First-principles data

LDA gives tetragonal Ni3 V2 Zn1 (P4/mmm) (remark: doubtful: it includes the strain energy of another functional's geometry) a formation enthalpy of -0.25 eV atom⁻¹.
GLLB-SC gives orthorhombic CH3Cl3Sn (Pnma) ([001]–[010] shear strain: +2.4%) a directionally averaged hole effective mass (harmonic mean) of 1.555 m_e.